{"compound": "Co4NbTa", "space_group": "P-6m2", "system": "biaxial ε∥ = -2.4%, (0001) plane", "method": "DFT (PBEsol)", "(0001) out-of-plane strain [%]": 1.869}
{"compound": "GeSi5", "space_group": "P31m", "system": "in the SnSi5 lattice", "method": "PET-OMat-S (machine-learned potential)", "lowest optical phonon frequency at Γ (imaginary shown as negative) [cm^-1]": 105.2}
{"compound": "Hf2Ba2N3F3", "space_group": "P4mm", "method": "DFT-LDA", "density of states N(E) averaged over approximately EF ± 0.2 eV [states/eV per atom]": 0.120}
{"compound": "La4O3S3", "space_group": "P2/m", "system": "under 4.5 GPa pressure", "method": "PBEsol+D3(BJ)", "calculated band gap [eV]": 1.0}